Computed values

GGA-PBE gives PtAs2 in I4/mmm a mean density of states in a window of roughly ±0.2 eV centred on EF of 0.452 states/eV per atom and an average Fermi velocity of 6.891 10⁵ m/s.

GGA-PBEsol predicts that Ta3Al5 in Pmmm, orthorhombic (+2% equibiaxial strain in (001), other strain components zero) has a mean density of states in a window of roughly ±0.2 eV centred on EF of 0.550 states/eV per atom.

PBEsol+SOC predicts that Ta2Nb2Si3Ge in Pm, monoclinic (ε_biax = +1.5% in the (001) plane) has a mean density of states in a window of roughly ±0.2 eV centred on EF of 0.449 states/eV per atom.

GGA-PBEsol predicts that thorium monoarsenide in Pm-3m, cubic has a mean density of states in a window of roughly ±0.2 eV centred on EF of 0.782 states/eV per atom and an average Fermi velocity of 4.790 10⁵ m/s.

TPSS gives YAg in Cmcm, orthorhombic a mean density of states in a window of roughly ±0.2 eV centred on EF of 0.900 states/eV per atom and an average Fermi velocity of 3.299 10⁵ m/s.

GGA-PBEsol gives Cu6InBi in Pmm2, orthorhombic a mean density of states in a window of roughly ±0.2 eV centred on EF of 0.298 states/eV per atom.

DFT-LDA predicts that B2 IrAl in Pm-3m, cubic (remark: doubtful) has a mean density of states in a window of roughly ±0.2 eV centred on EF of 0.277 states/eV per atom.

GGA-PBEsol gives Ni2ZnTi in Fm-3m, cubic a mean density of states in a window of roughly ±0.2 eV centred on EF of 0.755 states/eV per atom, an average Fermi velocity of 3.537 10⁵ m/s, a modulus of rigidity (Hill average) of 55.99 GPa, a polycrystalline Young's modulus (Hill) of 152.2 GPa, a C11 of 209.0 GPa and a C12 of 166.2 GPa.

GGA-PBEsol predicts that PtCu2Al2 in R3m, rhombohedral has a mean density of states in a window of roughly ±0.2 eV centred on EF of 0.386 states/eV per atom.

GGA-PBE gives Ru6CN2 in P312, trigonal a mean density of states in a window of roughly ±0.2 eV centred on EF of 0.931 states/eV per atom.

TPSS predicts that VMoAs2 in P-6m2, hexagonal has a mean density of states in a window of roughly ±0.2 eV centred on EF of 0.998 states/eV per atom.

optB88-vdW predicts that molybdenum monocarbide in P63/mmc, hexagonal has a mean density of states in a window of roughly ±0.2 eV centred on EF of 0.337 states/eV per atom.